First-principles data

Crystal & System & Theory & Remark & Result \\
\hline
Si(111) covered by 1 ML H (one per top Si atom) & etch step (*Si)3SiH + HCl(g) → (*Si)2SiHCl + *SiH (HCl breaking the Si-Si back bond), lateral cell area of 1.15 nm² & RPBE//r2SCAN+rVV10 & not checked against measurements & adsorption energy E$_{ads}$ prior to reaction, with negative values for exothermic adsorption 0.04 eV; ΔE from the separated reactants to the product 0.54 eV \\
α-cristobalite SiO2(101) with 4.9 single silanols per nm² & reaction O-SiMe3* + Hf(NEtMe)4 → O-Hf(NEtMe)3* + SiMe3(NEtMe) (inhibitor's displacement; following O-H* + SiMe3(NMe2) → O-SiMe3* + HNMe2; the grafted Si is bonded to one O of the surface), 1.63 nm² cell & HSE06-D3(BJ)//r2SCAN+rVV10 & not checked against measurements & E$_{ads}$ of the unreacted molecule (negative = bound) -1.19 eV; reaction energy at the most stable site found, from separated reactants to separated products -0.99 eV \\